Computed values

| compound | case | method | remark | result |
|---|---|---|---|---|
| dissociation of gaseous C2H3 into CH2 and CH | parent molecule: vinyl radical | CCSD(T)//ωB97X-D3(BJ) | not checked against measurements | bond dissociation energy at 0 K 6.99 eV |
| interstitially incorporated Ru in amorphous La2Si2O7 | net charge 0, mean of per-cell minimum-energy sites | DFT (r2SCAN) | this method missed its lab check; a learned potential made the glass | distance from Ru to its nearest atom 2.02 Å |
| amorphous oxide with a metal composition of In:Ga:Zn = 1:3:2 | O atom (bonded to 2 Ga and 1 Zn; 2.84 Å from the defect) at an O vacancy holding one H (charge +1; as H on metal; the missing O was bonded to 3 Ga; nearest metals Ga at 1.7 Å, Ga at 2.0 Å, Ga at 2.2 Å, Ga at 3.5 Å and Ga at 3.5 Å) | DFT (r2SCAN) | not checked against measurements; a learned potential made the glass; without the cell's charged background, about 0.2 eV higher per unit of positive charge; with the core hole its sign may differ | initial-state O 1s binding-energy shift (relative to its element's mean in the defect-free film) 0.04 eV; initial-state O 1s binding-energy shift (relative to the same atom without the defect) 0.03 eV |
| CH3 overlayer on CoAl(110) with both Al and Co exposed | surface cell area 0.91 nm² | optB88-vdW//rev-vdW-DF2 | not checked against measurements; a forced packing, past saturation; the program warned about an electronic state | mean adsorption energy per adsorbate (negative if bound) (12.1 per nm²) -1.31 eV |
| amorphous Si3N4 film surface with NH2 and NH site densities of 4.3 and 4.3 nm⁻², respectively | reaction [C7H5O2]* + HfCl4 → Cl* + [C7H5O2]HfCl3 at a full inhibitor layer of benzoic acid (bound by PhCOOH + NH2* → C7H5O2* + NH3; 4.3 per nm²), less one molecule per cell,, lateral cell area 1.16 nm², under 10 Pa of gas | transition-state theory on rev-vdW-DF2//r2SCAN+rVV10 | not checked against measurements; its edge-sharing tetrahedra may be unusually reactive; one patch of a glass that a learned potential made; the slab has a lower form; with estimated vibrations | log10 of the net rate per site in s⁻¹, ignoring competing reactions (150 °C) -18.8; log10 of the net rate per site in s⁻¹, ignoring competing reactions (250 °C) -15.6; log10 of the net rate per site in s⁻¹, ignoring competing reactions (350 °C) -13.4 |
| Y-doped polar orthorhombic ZrO2 (Pca2₁) with Y on 6.25% of cation sites and charge-compensating vacancies on 1.56% of O sites | (001) thin film, in-plane biaxial strain +1%, one Zr30Y2O63 quasirandom supercell, homogeneous ferroelectric switching along the polar/spacer layer-exchange path | HSE06 on r2SCAN+rVV10 geometries | - | theoretical band gap (at the transition state) 5.15 eV |
| amorphous In-Ga-Zn oxide (In:Ga:Zn = 1:1:4) | In atom (bonded to 5 O and 1 H; to 5 O without the defect; 2.05 Å from the defect) at interstitial H (charge -1; as H on metal; nearest metals In at 1.8 Å, In at 2.0 Å, Zn at 3.0 Å, Zn at 3.0 Å and Zn at 3.2 Å) | HSE06 on r2SCAN geometries | such values missed their lab check, which had only other elements; a learned potential made the glass; usually not the lowest form at this charge; includes a lasting rearrangement of the glass | quadrupole coupling C_Q of ¹¹⁵In -262 MHz |
| amorphous HfO2 with 6.7 OH per nm² | S atom (bonded to 2 H, and to Hf of the surface) of intact adsorbed H2S, coverage 0.84 per nm² | r2SCAN on r2SCAN+rVV10 geometries | one small patch, and a learned potential made the glass | Bader charge of S (ground state) -0.04 e; Bader charge of S (with the core hole, counting its charge) -0.08 e; adsorbate's gain of Bader electrons with the core hole (which overstates the charge transfer) 0.19 |